Simulation summary

At the r²SCAN level, Ba2MgTeS2 in Pnma, orthorhombic shows a magnetic moment per atom of 0.00 μB/atom.

According to r²SCAN, LiCuMg3Se4 in P-42m, tetragonal (spin-unpolarized) has a volume of 23.2 Å³ per atom.